{"formula": "NbS2", "sg": "P63/mmc", "case": "neutral Nb vacancy, 24-atom cell, S-rich", "xc": "SevenNet-0 (machine-learned potential)", "remark": "doubtful: it includes the strain energy of another functional's geometry", "E_form [eV]": 2.0}
{"formula": "Sb2Se3", "sg": "Pnma", "case": "sheet, 2 layers", "xc": "PBE+D3", "remark": "doubtful", "conduction-band effective mass [mₑ]": 0.19}
{"formula": "TiGeO4", "sg": "Immm, orthorhombic", "xc": "DFT-LDA", "V/N [Å^3/atom]": 11}
{"formula": "InAl2N3", "sg": "Cm, monoclinic", "xc": "GGA-PBE", "cell length a [Å]": 12.06, "b lattice parameter [Å]": 3.254, "cell length c [Å]": 7.745}
{"formula": "CsMoFeP2", "sg": "I-4m2, tetragonal", "case": "(100) slab, 7.9-Å-thick slab", "xc": "PET-OMat-S (machine-learned potential)", "surface energy per unit area [J m⁻²]": 0.9}
{"formula": "TiTaSi4", "sg": "F222, orthorhombic", "case": "(110) slab, 8.3-Å-thick slab", "xc": "GGA-PBE", "N(E) within ~0.2 eV of E_F [states/eV per atom]": 0.570}
{"formula": "lonsdaleite-type tin", "case": "(0001) slab, H-terminated 11.6 Å slab", "xc": "GGA-PBE", "slab thickness between the outermost non-H nuclei [Å]": 8.532, "shortest distance between non-H atoms [Å]": 2.855}
{"formula": "Cu3Au-type ZrIr3", "case": "(111) slab, 9.2-Å-thick slab", "xc": "BLYP", "calculated E_g [eV]": 0.0}
{"formula": "InGa2AlO6", "sg": "R3", "case": "neutral Ga vacancy (site 1 of 2), 40-atom cell", "xc": "GGA-PBEsol", "mean radial shift ⟨Δr⟩ of the defect's first neighbours (negative if inward) [Å]": 0.171, "maximum atomic displacement in the host lattice [Å]": 0.420}
{"formula": "AsI3", "sg": "P-31m", "case": "sheet, 1 layer", "xc": "PBE+D3(BJ)", "electron affinity (EA) [eV]": 3.9}
{"formula": "PtSeTe", "sg": "P-3m1, trigonal", "xc": "PW91", "N(E) within ~0.2 eV of E_F [states/eV per atom]": 0.393}
{"formula": "CaLaAlO4", "sg": "I4mm, tetragonal", "case": "(100) slab, 9.3-Å-thick slab", "xc": "GGA-PBEsol", "surface energy per unit area [J m⁻²]": 1.4}
{"formula": "V3GeN", "sg": "Cmcm, orthorhombic", "case": "O dopant on a N site, 1 out of 6", "xc": "GGA-PBEsol", "N(E) within ~0.4 eV of E_F [states/eV per atom]": 0.790}
{"formula": "V4Fe4BiSb3", "sg": "P-43m", "xc": "DFT-LDA", "remark": "doubtful: it includes the strain energy of another functional's geometry", "VFeSb–VFeBi mixing energy (F-43m endmembers as reference) [meV atom⁻¹]": 3.445}
{"formula": "HfZrTi4N6", "sg": "C2", "xc": "MACE-MPA-0 (machine-learned potential)", "enthalpy of formation [eV atom⁻¹]": -1.7}
{"formula": "diamond cubic Si", "sg": "Fd-3m", "case": "(111) surface, 9.4 Å film, hydrogen-capped", "xc": "DFT-LDA", "electron affinity (EA) [eV]": 3.7}